Computed values

SiO₂(101) (α-cristobalite, 4.9 single silanols/nm²), band of the symmetric Si-C stretch of CH3 bonded to Si (mixed with the symmetric Si-O stretch of O bonded to two Si; one mode per cell) at the reacting site before the step O-SiMe3* + Al2Me6 → O-Al2Me5* + SiMe4 (earlier: SiMe3(NMe2) binds at O-H and loses NMe2 as HNMe2), in-plane cell area of 1.6 nm² by rev-vdW-DF2 (remark: such values missed their lab check in r2SCAN+rVV10; less sure, as it couples to atoms that were held) => harmonic vibrational wavenumber ν̃ 579 cm-1
Si(100)-(2×1), with one H on each dimer atom, band of the umbrella of CH3 bonded to N (2 modes per cell) at the reacting site after the step Si-H* + Mo(NtBu)2(NMe2)2 → Si-Mo(NtBu)2(NMe2)* + HNMe2, 1.2 nm² cell by GGA-PBEsol (remark: the product may have lower forms) => intensity-weighted ⟨ν̃_harm⟩ 1357 cm-1
aminated monoclinic HfO₂(001) bearing 3.8 μ-NH₂ and 3.8 μ-OH per nm², loss peak (mostly the symmetric N-H stretch of NH2 bonded to two Hf) in the infrared difference spectrum (after less before, reacting groups only, field normal to the surface, 20 cm-1 line width) of the step N-H* + MoO2Cl2 → N-MoO2Cl* + HCl, in-plane cell area of 1.1 nm² by r2SCAN+rVV10 (remark: such values missed their lab check in r2SCAN+rVV10; the product may have lower forms) => harmonic vibrational wavenumber ν̃ 3474 cm-1
amorphous InGaZnO4 with 6.9 OH per nm², band of the bend of OH bonded to In and Zn (mixed with the Ga-O stretch of O bonded to Ga and Si; the lower in wavenumber of 2 such; one mode per cell) at the reacting site after the step O-H* + O-SiH2(NEt2)* → (O)2SiH2* + HNEt2 (earlier: SiH2(NEt2)2 binds at O-H and loses NEt2 as HNEt2), 1.2 nm² cell by r2SCAN+rVV10 (remark: such values missed their lab check in r2SCAN+rVV10; one small patch, and a learned potential made the glass; the product may have lower forms; less sure, as it couples to atoms that were held) => harmonic vibrational wavenumber ν̃ 537 cm-1
clean Mo(110), band of the C-H stretch of CH2 bonded to C and two Mo (the lower in wavenumber of 2 such; one mode per cell) at the reacting site after the step Et* → CH2=CH2* + H* (earlier: Et is adsorbed alone), in-plane cell area of 1.1 nm² by r2SCAN+rVV10 (remark: such values missed their lab check in r2SCAN+rVV10; the product may have lower forms) => harmonic vibrational wavenumber ν̃ 2675 cm-1, Morse estimate of the anharmonic vibrational wave number 2541 cm-1, harmonic wavenumber ν̃ of the deuterated analogue (D instead of H) 1957 cm-1